First-principles data

DFT-r2SCAN run on BaAgF₆ in P-1, #2 finished: net magnetic moment μ = 0.00 μB/atom